r²SCAN gives V_O in a-InGaZnO4 (168-atom supercell, sample 1, EF at the CBM, referenced to ½O2) (remark: a learned potential made the glass; not checked against measurements) a formation energy at the most stable site (charge +2) of 1.87 eV and a formation energy at the most stable site (charge 0) of 2.58 eV.